Computed values

gaseous c-C4H2F4 (name: 3,3,4,4-tetrafluorocyclobutene) was studied in CCSD(T)//ωB97X-D3(BJ), where its vertical ionization energy equals 12.07 eV and its adiabatic EA equals -0.04 eV.
Within r2SCAN-D4//ωB97X-D3(BJ), gaseous Mn(MeCp)(CO) (name: carbonyl(methylcyclopentadienyl)manganese) (remark: not checked against measurements) is found to have a vertical ionization energy of 6.53 eV, a VEA of 0.56 eV, an adiabatic EA of 0.86 eV and an anion vertical detachment energy of 1.07 eV.